DFT results

Crystal & Functional & Remark & Reaction energy with each species adsorbed separately [eV] \\
\hline
dissociation of adsorbed CF3C(O)O into adsorbed CF3CO and O on Ir(111) & r2SCAN+rVV10//rev-vdW-DF2 & not checked against measurements & 0.30 \\